First-principles data

With r²SCAN, we obtain for La₂InTe (Cmcm, orthorhombic) a compression modulus of 53 GPa.

Calculations on Sr₂LuPaO₆ (P2₁/c, monoclinic) with r²SCAN yield a compression modulus of 133 GPa.

With r²SCAN+rVV10, we obtain for Rb₂HgAsI₆ (Fm3̄m, cubic) a compression modulus of 23 GPa.

With r²SCAN+rVV10, we obtain for NdCo2Ge2 (I4/mmm) a compression modulus of 118 GPa.

With r²SCAN+rVV10, we obtain for Nb5Sb4 (I4/m) a compression modulus of 106 GPa.

With r²SCAN+U, we obtain for MgFeGe₂O₆ (C2/c, monoclinic) a compression modulus of 132 GPa.

With r²SCAN, we obtain for SrCuSeF (P4/nmm) a compression modulus of 66 GPa.

With r²SCAN+U, we obtain for MgMnGe₂O₆ (C2/c, monoclinic) a compression modulus of 122 GPa.